formula  case  functional  remark  ε$_{vert}$(0→+1) − E$_{VBM}$(GaN) [eV]  structural relaxation energy after vertical charging, q = 0 to q = +1 [eV]  ΔQ (+1/0) [amu^½ Å]
interface-adjacent H interstitial in the Si$_3$N$_4$/GaN(1$\bar{1}$00) heterostructure  4.6 Å inside a-Si$_3$N$_4$ from interface 2, coordinated by 1 N (q = +1) or 1 Si (q = -1)  hybrid DFT (HSE06)  one site in one model; one charge is only metastable; this method missed its lab check; includes rebonding  1.06  5.04  3.4